At the HSE level, the (100) surface of Fr2MgF4 [I4/mmm] (8.4 Å film) shows an IP of 7.20 eV.